Simulation summary

| crystal | symmetry | system | theory | remark | result |
|---|---|---|---|---|---|
| ordered W0.5Mo0.5SSe | Pm | N-for-S substitution (site 3 of 4), 12.5% N-doped | HSE06 | doubtful | net spin moment of the cell 0.009 μB; largest spin moment on one atom 0.004 μB |
| fergusonite YNbO4 | - | neutral Y vacancy, 24 atoms per supercell | optB86b-vdW | - | net spin moment of the cell 2.996 μB; largest spin moment on one atom 0.449 μB |
| ordered InTe0.25Se0.5S0.25 | P3m1 | Sb-for-Se substitution (site 2 of 2), substituted fraction x = 1/8 | r2SCAN+D3(BJ) | doubtful: the moment doesn't fit the electron count, so bands are partly filled on this k-mesh | net spin moment of the cell 0.778 μB; largest spin moment on one atom 0.116 μB |
| ScGa2N3 | P3m1 | neutral Ga vacancy (site 2 of 4), 48 atoms per supercell | r2SCAN | doubtful | net spin moment of the cell 3 μB |
| GeSi2N4 | Pm | neutral Si vacancy (site 1 of 4), 28 atoms per supercell | PBEsol | doubtful: the moment doesn't fit the electron count, so bands are partly filled on this k-mesh | net spin moment of the cell 2.561 μB; largest spin moment on one atom 0.478 μB |
| PtSSe | P3m1 | neutral F interstitial, 24-atom cell | LDA | doubtful | net spin moment of the cell 0.001 μB; largest spin moment on one atom 0.000 μB |
| B6P | R-3m | neutral B on the P site, 28 atoms per supercell | WC | doubtful: the moment doesn't fit the electron count, so bands are partly filled on this k-mesh | net spin moment of the cell 1.083 μB; largest spin moment on one atom 0.233 μB |
| willemite-II Si3N4 | - | neutral Si vacancy, 28 atoms per supercell | PBE+D3(BJ) | - | net spin moment of the cell 4 μB; largest spin moment on one atom 0.439 μB |
| ordered In0.75Al0.25N | P3m1 | neutral In vacancy (site 1 of 3), 32 atoms per supercell | PW91 | doubtful: the moment doesn't fit the electron count, so bands are partly filled on this k-mesh | net spin moment of the cell 2.856 μB; largest spin moment on one atom 0.451 μB |
| Lu2NbVO8 | I-4 | neutral Li interstitial, 24 atoms per supercell | PBEsol | - | net spin moment of the cell 1 μB; largest spin moment on one atom 0.371 μB |
| LiAsF6 | R-3 | Sn-for-As substitution, substituted fraction x = 1/4 | r2SCAN | - | net spin moment of the cell 1 μB; largest spin moment on one atom 0.128 μB |
| ordered In0.5Ga0.375Al0.125N | Pm | Cd-for-Ga substitution (site 3 of 3), substituted fraction x = 1/6 | PBE+D3(BJ) | doubtful | net spin moment of the cell 0.000 μB; largest spin moment on one atom 0.000 μB |
| SrTiO3 | P4/mmm | N substituting for O (site 2 of 2), under +1.5% of biaxial strain in the (001) plane, 1 in 18 | r2SCAN | - | net spin moment of the cell 1 μB; largest spin moment on one atom 0.574 μB |
| ordered GaTe0.25Se0.375S0.375 | P3m1 | Ge-for-Ga substitution (site 2 of 8), substituted fraction x = 1/24 | r2SCAN+D3(BJ) | doubtful | net spin moment of the cell 0.250 μB; largest spin moment on one atom 0.031 μB |
| ZrSnS4 | P-3m1 | As-for-S substitution (site 2 of 4), substituted fraction x = 1/24 | optB88-vdW | doubtful: the moment doesn't fit the electron count, so bands are partly filled on this k-mesh | net spin moment of the cell 0.782 μB; largest spin moment on one atom 0.289 μB |
| ordered Ge0.25Si0.75O2 | Immm | neutral Si vacancy (site 1 of 2), 36 atoms per supercell | revPBE+D3(BJ) | doubtful: the moment doesn't fit the electron count, so bands are partly filled on this k-mesh | net spin moment of the cell 2.363 μB; largest spin moment on one atom 0.546 μB |